[r2SCAN+rVV10, from the optical spectrum] Sr4Bi3Te in Im-3m: intraband plasma frequency = 4.77 eV
[r2SCAN, from the optical spectrum] Na4Li2GeSbS2 in Pm: intraband plasma frequency = 1.64 eV
[r2SCAN, from the optical spectrum] Li3Mg2Si5 in P4/mmm: intraband plasma frequency = 7.98 eV
[r2SCAN+rVV10, from the optical spectrum] SrCuAsH in P4/nmm: intraband plasma frequency = 3.68 eV
[r2SCAN, from the optical spectrum] CaY3Te4 in Pm-3m: intraband plasma frequency = 4.99 eV
[PBEsol, from the optical spectrum] Al20Si4P15 in Pmma, wavelength: 555, thickness: 200: intraband plasma frequency = 2.40 eV
[r2SCAN, from the optical spectrum] MgSc6S8 in Fm-3m: intraband plasma frequency = 4.64 eV
[PBEsol, from the optical spectrum] Ca4ZrIr in P4/nmm, wavelength: 633, thickness: 10: intraband plasma frequency = 2.59 eV